Relaxed structures from a DFT study of the aqueous equilibrium [Au(C2H3O2)(H2O)3]²⁺ + C2H3O2⁻ ⇌ [Au(C2H3O2)2(H2O)2]⁺ + H2O; ligand, in any protonation state: acetate

They can include metastable forms and fragments. Learned potentials proposed many of the starting structures.

A dissolved species (1 Au, 4 C, 10 H and 6 O atoms, charge +1, singlet), relaxed in B3LYP-D4 in a continuum of water:
21
pbc="F F F"
Au -0.211 -0.902 0.38
O 1.269 0.439 0.409
C 2.367 0.33 1.115
C 3.339 1.45 0.881
O 2.613 -0.61 1.884
H 3.965 1.583 1.773
H 2.821 2.38 0.619
H 3.983 1.158 0.035
O -0.974 0.392 -0.935
C -2.132 0.26 -1.534
C -2.478 1.426 -2.414
O -2.89 -0.708 -1.383
H -3.228 1.12 -3.155
H -1.582 1.83 -2.903
H -2.906 2.215 -1.773
O 0.682 -2.17 1.694
O -1.743 -2.227 0.222
H 1.55 -1.649 1.934
H -2.383 -1.732 -0.433
H -2.204 -2.328 1.078
H 0.143 -2.257 2.505

A dissolved species (1 Au, 4 C, 10 H and 6 O atoms, charge +1, singlet), relaxed in B3LYP-D4 in a continuum of water:
21
pbc="F F F"
Au 1.386 0.216 0.679
O -0.248 0.545 1.813
C -1.478 0.483 1.512
C -2.475 0.743 2.583
O -1.925 0.19 0.344
H -2.001 1.217 3.45
H -2.899 -0.231 2.881
H -3.291 1.36 2.182
O 0.241 -0.187 -0.962
C 0.669 -0.539 -2.151
C -0.42 -0.804 -3.145
O 1.873 -0.64 -2.423
H -1.067 -1.609 -2.763
H -1.041 0.099 -3.25
H 0.008 -1.087 -4.113
O 2.474 0.602 2.258
O 3.115 -0.023 -0.338
H -1.195 0 -0.331
H 1.856 0.741 2.998
H 3.639 -0.749 0.053
H 2.778 -0.326 -1.276

A dissolved species (1 Au, 4 C, 10 H and 6 O atoms, charge +1, singlet), relaxed in B3LYP-D4 in a continuum of water:
21
pbc="F F F"
Au -0.182 0.539 0.088
O -2.048 0.892 -0.644
C -2.528 0.377 -1.687
C -1.812 -0.577 -2.568
O -3.738 0.701 -2.026
H -2.457 -0.916 -3.385
H -0.918 -0.072 -2.968
H -1.47 -1.43 -1.962
O 1.678 0.39 0.783
C 2.057 -0.415 1.749
C 3.513 -0.271 2.09
O 1.305 -1.197 2.342
H 3.637 0.651 2.681
H 3.842 -1.131 2.687
H 4.118 -0.173 1.178
O 0.51 1.851 -1.18
O -0.995 -0.882 1.344
H 1.456 1.957 -0.977
H -1.65 -0.481 1.948
H -4.137 1.336 -1.394
H -0.182 -1.15 1.901

A dissolved species with 12 outer waters (1 Au, 4 C, 34 H and 18 O atoms, charge +1, singlet), relaxed in B3LYP-D4 in a continuum of water:
57
pbc="F F F"
Au 1.305 0.061 -1.278
O 1.801 1.952 -0.791
C 2.582 2.306 0.187
C 2.656 3.788 0.413
O 3.205 1.504 0.906
H 3.669 4.061 0.737
H 1.955 4.032 1.228
H 2.365 4.35 -0.483
O 0.266 1.022 -2.705
C -0.629 0.486 -3.484
C -1.349 1.469 -4.363
O -0.902 -0.726 -3.501
H -1.464 1.04 -5.367
H -0.831 2.434 -4.406
H -2.354 1.618 -3.936
O 2.453 -0.807 0.137
O 0.788 -1.793 -1.868
H 2.877 0 0.58
H 0.074 -1.617 -2.555
H 0.327 -2.35 -1.063
H 1.88 -1.288 0.884
O 2.581 0.955 3.572
H 2.901 1.307 2.716
H 2.854 1.604 4.238
O -3.459 -1.214 -2.498
H -2.625 -1.151 -3.012
H -4.02 -1.846 -2.973
O -0.077 0.16 3.012
H -0.38 0.508 2.138
H 0.77 0.61 3.218
O -4.283 1.394 -2.063
H -4.048 0.45 -2.226
H -5.054 1.364 -1.477
O -0.947 0.635 0.49
H -1.375 1.399 0.038
H -1.549 -0.13 0.341
O -2.524 -1.596 0.071
H -2.949 -1.531 -0.815
H -3.243 -1.745 0.728
O 3.4 -1.765 3.563
H 4.039 -1.836 2.818
H 3.225 -0.802 3.653
O -4.506 -1.969 1.949
H -4.474 -2.844 2.367
H -4.408 -1.345 2.686
O -2.161 2.693 -0.893
H -2.537 3.373 -0.314
H -2.944 2.25 -1.306
O 4.985 -1.978 1.254
H 4.293 -1.813 0.59
H 5.287 -2.882 1.074
O -0.295 -3.069 -0.042
H 0.217 -2.843 0.768
H -1.169 -2.6 0.06
O 1.202 -1.961 1.984
H 0.645 -1.241 2.398
H 1.957 -2.08 2.619

A dissolved species with 12 outer waters (1 Au, 4 C, 34 H and 18 O atoms, charge +1, singlet), relaxed in B3LYP-D4 in a continuum of water:
57
pbc="F F F"
Au 1.315 -1.31 0.23
O -0.513 -1.121 -0.587
C -1 -1.777 -1.561
C -0.336 -2.97 -2.149
O -2.117 -1.38 -2.035
H -0.935 -3.387 -2.966
H 0.659 -2.675 -2.519
H -0.187 -3.72 -1.357
O 3.158 -1.267 1.005
C 3.499 -1.844 2.128
C 4.904 -1.529 2.558
O 2.746 -2.561 2.802
H 5.297 -2.347 3.176
H 5.555 -1.339 1.696
H 4.865 -0.613 3.171
O 1.803 0.268 -0.831
O 0.723 -3.003 1.211
H 2.393 0.853 -0.286
H -0.248 -2.914 1.554
H -2.438 -0.452 -1.558
H 1.343 -3.043 1.99
O -4.533 2.19 -2.196
H -4.021 2.517 -2.981
H -4.807 2.988 -1.718
O -0.102 0.437 2.405
H 0.179 -0.133 3.157
H -1.028 0.186 2.198
O 1.1 0.218 -3.55
H 0.578 1.043 -3.618
H 1.398 0.204 -2.617
O -2.682 -0.323 1.656
H -2.825 0.067 0.761
H -3.439 -0.05 2.195
O -0.359 2.021 -0.837
H -0.152 2.532 -0.024
H 0.359 1.341 -0.867
O 0.643 2.864 1.613
H 0.35 2.012 2.038
H 0.45 3.569 2.248
O -2.732 0.724 -0.896
H -3.422 1.29 -1.348
H -1.886 1.251 -0.862
O 0.807 -1.212 4.435
H 1.474 -1.745 3.96
H 0.137 -1.852 4.718
O 3.128 2.068 0.728
H 2.303 2.477 1.085
H 3.561 2.771 0.221
O -0.433 2.656 -3.467
H 0.126 3.417 -3.685
H -0.406 2.582 -2.479
O -3.022 2.99 -4.309
H -3.146 2.404 -5.072
H -2.078 2.864 -4.038
O -1.681 -2.824 2.039
H -2.089 -1.94 1.853
H -2.239 -3.471 1.58
